First-principles data

HSE06 on r2SCAN+rVV10 geometries gives monolayer HfS2 on a polar monolayer of CuInP2Se6 (√3×√3 on 1×1 cells, rotated by 30°, the polar layer strained to fit, as the polar layer's dipole switches from away from HfS2 to toward it) (remark: not checked against measurements) a change in the valence band offset (HfS2's edge minus the polar layer's) of -0.325 eV, a change in the conduction band offset (HfS2's edge minus the polar layer's) of -0.337 eV and a change in the mean electrostatic potential at HfS2's atoms relative to the polar layer's of 0.335 V.

HSE06 on r2SCAN+rVV10 geometries predicts that a single ZrSe2 sheet placed on a single polar sheet of CuBiP2Se6 (√3×√3 on 1×1 cells, rotated by 30°, the polar layer strained to fit, as the polar layer's dipole switches from away from ZrSe2 to toward it) (remark: not checked against measurements) has a change in the valence band offset (ZrSe2's edge minus the polar layer's) of -0.258 eV, a change in the conduction band offset (ZrSe2's edge minus the polar layer's) of -0.259 eV and a change in the mean electrostatic potential at ZrSe2's atoms relative to the polar layer's of 0.273 V.